First-principles data

Calculations on Pd12Au6Sn in R-3 with r2SCAN yield an average Bader volume per Pd atom of 15.3 Å3, an average Bader volume per Au atom of 17.2 Å3 and an average Bader volume per Sn atom of 15.1 Å3.